Simulation summary

| Formula | Case | Method | Remark | Reactive adsorption energy from the gas (negative if exothermic) [eV] |
|---|---|---|---|---|
| Sb(NMe2)3 adsorbed on α-cristobalite SiO2(101) with 4.9 single silanols per nm² | coverage 0.61 per nm², reacted: SbC6H19N3 (with H from the surface, on O) | ωB97M-V//r²SCAN+rVV10 | the same calculation in r2SCAN+rVV10 missed its lab check; other products may be lower | -1.25 |
| Hf(NEtMe)4 adsorbed on amorphous HfO2 with 6.7 OH per nm² | coverage 0.42 per nm², reacted: HfC12H33N4 (with H from the surface, on O) | r²SCAN+rVV10 | not checked against measurements; one small patch, and a learned potential made the glass; other products may be lower | -2.49 |